Computed values

| Formula | System | Theory | Remark | Result |
|---|---|---|---|---|
| clean (110) surface of RuAl | Cl atom (bonded to Al and 2 Ru of the surface; one of 2 alike) of reacted WCl6 (split into Cl4W (on Al and Ru) and 2 × Cl (on Al and Ru)), coverage 1.00 × 10¹⁴ cm⁻² | RPBE ΔSCF on r²SCAN+rVV10 geometries | its lab check passed, but had no case like this; other products may be lower | Cl 2p3/2 BE (vs. E_F, one-point calibration to experiment) 198.84 eV |
| α-cristobalite SiO2(101) surface with 4.9 single silanol groups per nm² | Cl atom (in Cl4Si2; bonded to Si; one of 4 alike) of the adsorbed product of the step O-Si(SiCl3)Cl2* + H → O-Si(SiCl3)Cl* + HCl (earlier: Si2Cl6 binds at O-H and loses Cl as HCl; SiCl3 = trichlorosilyl), coverage 0.61 × 10¹⁴ cm⁻² | PBEsol ΔSCF on r²SCAN+rVV10 geometries | its lab check passed, but had no case like this; the product may have lower forms | Cl 2p3/2 XPS binding energy referred to the vacuum level of the surface before adsorption and calibrated to a single measured peak 205.72 eV |
| hydroxylated bixbyite In2O3(111) substrate with 3.4 × 10¹⁴ bridging OH groups/cm² | Cl atom (in ClMoO2; bonded to Mo) of the adsorbed product of the step O-H* + MoO2Cl2 → O-MoO2Cl* + HCl, coverage 0.56 × 10¹⁴ cm⁻² | r²SCAN ΔSCF on r²SCAN+rVV10 geometries | its lab check passed, but had no case like this; the product may have lower forms | Cl 2p3/2 XPS binding energy referred to the vacuum level of the surface before adsorption and calibrated to a single measured peak 204.69 eV |
| (0001) face of ruthenium with 25% of its hcp hollows filled by oxygen in a 2×2 superstructure | Cl atom (bonded to Si, and to Ru of the surface; Cl-Si 2.20 Å, Cl-surface Ru 2.56 Å) of intact adsorbed Si2Cl6, coverage 0.99 × 10¹⁴ cm⁻² | RPBE ΔSCF on r²SCAN+rVV10 geometries | its lab check passed, but had no case like this; at best metastable, as a reacted form is lower | Cl 2p3/2 BE (vs. E_F, one-point calibration to experiment) 199.03 eV |